{"compound": "Mo2Ru3Ni(11-20)", "space_group": "P3m1", "system": "8.1 Å thick film", "method": "GGA-PBEsol", "computed band gap [eV]": 0.00}